At the hybrid DFT (HSE06) level, a substitutional F impurity at the O site (F_O) in Ca3SiO (Imma) shows a transition level above valence band (+1/0) of 0.59 eV and a transition level below conduction band (+1/0) of 0.00 eV.
According to r2SCAN+U, MgNi4O8 (R-3m) has an energy above hull of 55 meV/atom and a density of 4.76 g/cm³.
At the hybrid DFT (HSE06) level, an oxygen divacancy (V_O–V_O) in alpha-quartz SiO2 (remark: v_O–v_O(+4) may not be converged) shows a binding energy (positive if they attract) (v_O(+2) + v_O(+2) → v_O–v_O(+4)) of 0.59 eV.
According to r2SCAN with HSE06 band edges, GeSi7 (P-43m) has a p type limit above valence band of -1.45 eV and a n type limit below conduction band of -1.45 eV.
According to DFT (r2SCAN), skutterudite Co2Ge3S3 (10-11) (outermost layer Ge2S2, subsurface GeS2, from the bulk band edges) has an electron affinity of 4.22 eV.
At the r2SCAN with HSE06 band edges level, a substitutional Sb impurity at the Ge site (Sb_Ge) in CaGeO3 wollastonite (2i position, fractional coordinates 0.23, 0.11, 0.32) shows a transition level above valence band (+1/0) of 3.05 eV, a transition level below conduction band (+1/0) of 2.38 eV, a transition level above valence band (0/-1) of 3.37 eV and a transition level below conduction band (0/-1) of 2.05 eV.
At the r2SCAN+rVV10 level, the (100) surface of Cu2HgSiTe2Se2 (C2) (ending in half a plane of Cu over Te) shows a surface energy of 0.42 J/m2.
At the DFT (r2SCAN) level, a dilute Mn solute in TaRu3 (P-6m2) (remark: it replaces Ta; with a chemical potential of -1.07 eV for the replaced atom) shows a heat of solution from its element of -1.37 eV.